DFT (LDA) run on TiRuCoGa (F-43m), at 8 GPa finished: min. optical phonon freq. at Γ (imag. as negative) = 253.6 1/cm
r2SCAN+D3(BJ)-ATM run on SrCaO2 (Pnma) finished: min. optical phonon freq. at Γ (imag. as negative) = 23.27 1/cm, direction-averaged optical dielectric constant = 3.537, orientationally averaged refractive index in the long-wavelength limit = 1.881
DFT (r2SCAN) run on Fe8In (I4/mmm) finished: min. optical phonon freq. at Γ (imag. as negative) = 81.13 1/cm
PET-MAD-S 1.6 (machine-learned potential) run on omega-phase titanium finished: min. optical phonon freq. at Γ (imag. as negative) = 146.2 1/cm
BEEF-vdW run on Cu3Au-type TiPt3 finished: min. optical phonon freq. at Γ (imag. as negative) = 95.69 1/cm
DFT (r2SCAN) run on Ti3N2 (R-3m, No. 166), at the lattice parameters of Hf3N2 finished: min. optical phonon freq. at Γ (imag. as negative) = 115.1 1/cm
PET-OMat-S+D3(BJ) (machine-learned potential) run on Ga3AlPAs3 (P3m1), -2% biaxial strain in the (0001) plane finished: min. optical phonon freq. at Γ (imag. as negative) = 45.10 1/cm
Stillinger-Weber (force field) run on Hg2Cd4S4TeSe (P1, No. 1), +4.5% biaxial strain parallel to (001), zero out-of-plane strain finished: min. optical phonon freq. at Γ (imag. as negative) = 61.51 1/cm
hybrid DFT (HSE06) run on YGaH6 (R-3m), +2% biaxial strain in the (0001) plane finished: min. optical phonon freq. at Γ (imag. as negative) = -622.9 1/cm
DFT (r2SCAN) run on SrSb2HfO6 (R3, No. 146) finished: min. optical phonon freq. at Γ (imag. as negative) = 53.13 1/cm
SevenNet-0 (machine-learned potential) run on AlRuBiLaO6 (R3, No. 146) finished: min. optical phonon freq. at Γ (imag. as negative) = 86.91 1/cm
DFT-PBEsol run on Ba2LaTaO6 (R-3), +2.4% biaxial strain in the (10-10) plane finished: min. optical phonon freq. at Γ (imag. as negative) = 50.11 1/cm
hybrid DFT (HSE06) run on ordered W0.5Mo0.5Rh (Pmmm, No. 47) finished: min. optical phonon freq. at Γ (imag. as negative) = 115.6 1/cm
DFT (r2SCAN) run on ordered Fr3SeI0.5Br0.5 (P-6m2, No. 187) finished: min. optical phonon freq. at Γ (imag. as negative) = -26.95 1/cm, direction-averaged optical dielectric constant = 3.149, orientationally averaged refractive index in the long-wavelength limit = 1.775
AM05 run on AlCuIr2 (P4/mmm, No. 123) finished: min. optical phonon freq. at Γ (imag. as negative) = 73.32 1/cm
HISS run on GaRhSr (P4/nmm, No. 129), (001) plane strained biaxially by -1.5% finished: min. optical phonon freq. at Γ (imag. as negative) = 93.73 1/cm
rVV10 run on GaIn2TeSe2 (P3m1, No. 156), +1.6% [11-20] uniaxial strain, lateral dimensions fixed finished: min. optical phonon freq. at Γ (imag. as negative) = 13.77 1/cm
DFT-PBEsol run on CdRbP (P6_3/mmc, No. 194), at the lattice parameters of KCdP finished: min. optical phonon freq. at Γ (imag. as negative) = 56.66 1/cm
DFT-PBEsol run on ordered Ga1.5Al0.5NSb (P3m1, No. 156) (remark: doubtful: it relaxed to a cell whose proportions differ from the given one's by over 8%) finished: min. optical phonon freq. at Γ (imag. as negative) = -30.17 1/cm
r2SCAN+D3(BJ) run on InYK2O4 (P2/m, No. 10) finished: min. optical phonon freq. at Γ (imag. as negative) = 110.7 1/cm, direction-averaged optical dielectric constant = 3.495, orientationally averaged refractive index in the long-wavelength limit = 1.869
r2SCAN+D3(BJ) run on SnNbS2Se2 (P-6m2, No. 187), at p = 2 GPa finished: min. optical phonon freq. at Γ (imag. as negative) = 29.58 1/cm
DFT-PBEsol run on Ga4CdP4Se (R3m, No. 160), -1% strain applied along the [0001] axis finished: min. optical phonon freq. at Γ (imag. as negative) = 34.41 1/cm
DFT (r2SCAN) run on LiBa4CuC2O10 (I-42m), +1.5% uniaxial strain along [100], other dimensions held finished: min. optical phonon freq. at Γ (imag. as negative) = 42.13 1/cm
DFT-PBEsol run on Ti3Se (Cmcm) finished: min. optical phonon freq. at Γ (imag. as negative) = 97.21 1/cm